First-principles data

isolated Pt adatom on an unsupported 1T-ZrSe2 monolayer by r2SCAN+rVV10 (remark: not checked against measurements) → formation enthalpy of the neutral defect with respect to fcc Pt 1.07 eV
Mn on B's site in free-standing monolayer h-BN by r2SCAN+rVV10 (remark: depends on the cell's size; not checked against measurements) → formation energy when neutral (from α-Mn and α-B) 5.25 eV
vacancy of Mo beside O on Se's site in free-standing monolayer 2H-MoSe2 by rev-vdW-DF2 (remark: a lower bound, as the guest's own compounds aren't counted; not checked against measurements) → ΔEf, neutral charge state, Mo-rich, O supplied by O2 gas 2.88 eV, ΔEf, neutral charge state, Se-rich, O supplied by O2 gas 1.96 eV
isolated iron adatom on an unsupported 2H-MoTe2 monolayer by rev-vdW-DF2 (remark: the same atoms are lower as another defect; not checked against measurements) → E_f(q = 0), μ_Fe = μ(bcc Fe) 3.17 eV
isolated Pd adatom on an unsupported 1T-HfSe2 monolayer by rev-vdW-DF2 (remark: not checked against measurements) → formation enthalpy of the neutral defect with respect to fcc Pd 0.66 eV
As on Ga's site in free-standing monolayer GaS by r2SCAN+rVV10 (remark: a lower bound, as the guest's own compounds aren't counted; not checked against measurements) → neutral-state formation energy at Ga-rich chemical potentials, with solid arsenic as the As source 2.81 eV, neutral-state formation energy at S-rich chemical potentials, with solid arsenic as the As source 1.35 eV
Pb on Ga's site in free-standing monolayer GaSe by rev-vdW-DF2 (remark: not checked against measurements) → formation energy when neutral, from fcc Pb and solid Ga 1.71 eV
free-standing 2H-MoS2 monolayer with Lu at the Mo site by HSE (remark: a lower bound, as the guest's own compounds aren't counted; not checked against measurements) → neutral defect formation energy under Mo-rich conditions, with μ_Lu referenced to hcp Lu 1.24 eV, neutral defect formation energy under S-rich conditions, with μ_Lu referenced to hcp Lu -1.68 eV
free-standing monolayer 2H-WS2 with Te replacing S next to a vacancy of S in the opposite S plane by rev-vdW-DF2 (remark: a lower bound, as the guest's own compounds aren't counted; not checked against measurements) → neutral-state formation energy at W-rich chemical potentials, with solid tellurium as the Te source 1.90 eV, neutral-state formation energy at S-rich chemical potentials, with solid tellurium as the Te source 4.39 eV
Fe substituting for Pt in free-standing monolayer 1T-PtS2 by rev-vdW-DF2 (remark: not checked against measurements) → formation energy when neutral (from bcc Fe and fcc Pt) 0.55 eV
substitutional Sn on the W site with an adjacent H adatom in freestanding single-layer 2H-WSe2 by rev-vdW-DF2 (remark: the same atoms are lower as another defect; not checked against measurements) → formation energy when neutral (from α-Sn, H2 gas and bcc W) 4.46 eV
Cl on an outer S site in free-standing monolayer TiS3 by r2SCAN+rVV10 (remark: a lower bound, as the guest's own compounds aren't counted; not checked against measurements) → ΔEf, neutral charge state, Ti-rich, Cl supplied by Cl2 gas -1.31 eV, ΔEf, neutral charge state, S-rich, Cl supplied by Cl2 gas 0.18 eV
In on Se's site in free-standing monolayer 1T-PtSe2 by HSE (remark: depends on the cell's size; a hybrid suits the metal reservoir poorly; a lower bound, as the guest's own compounds aren't counted; not checked against measurements) → neutral-state formation energy at Pt-rich chemical potentials, with solid indium as the In source 0.91 eV, neutral-state formation energy at Se-rich chemical potentials, with solid indium as the In source 1.68 eV
extra K atom on the surface of free-standing pentagonal monolayer PdSe2 by rev-vdW-DF2 (remark: not checked against measurements) → E_f(q = 0), μ_K = μ(bcc K) -1.07 eV
As substituting for Sn in free-standing monolayer 1T-SnSe2 by r2SCAN+rVV10 (remark: not checked against measurements) → formation energy in the 0 charge state from solid As and α-Sn 1.66 eV
Se on S's site in free-standing monolayer SnS (puckered) by rev-vdW-DF2 (remark: not checked against measurements) → formation energy in the 0 charge state from solid Se and α-S 0.19 eV
C on an inner site of N in free-standing monolayer WSi2N4 by rev-vdW-DF2 (remark: depends on the cell's size; not checked against measurements) → formation energy when neutral (from graphite and N2 gas) 2.86 eV
Ga substituting for Sn next to a S vacancy in free-standing monolayer 1T-SnS2 by r2SCAN+rVV10 (remark: a lower bound, as the guest's own compounds aren't counted; not checked against measurements) → neutral-state formation energy at Sn-rich chemical potentials, with solid gallium as the Ga source 0.81 eV, neutral-state formation energy at S-rich chemical potentials, with solid gallium as the Ga source 0.12 eV
F on Se's site in free-standing monolayer SnSe (puckered) by rev-vdW-DF2 (remark: a carrier spreads over the cell; its spin or shape changed in this method; not checked against measurements) → neutral-state formation energy with gaseous F2 and solid selenium as the reference phases -1.67 eV
Al substituting for S in free-standing monolayer 1T-HfS2 by rev-vdW-DF2 (remark: depends on the cell's size; a lower bound, as the guest's own compounds aren't counted; not checked against measurements) → E^f(q = 0) at the Hf-rich limit, Al chemical potential set by bulk fcc Al 1.83 eV, E^f(q = 0) at the S-rich limit, Al chemical potential set by bulk fcc Al 4.18 eV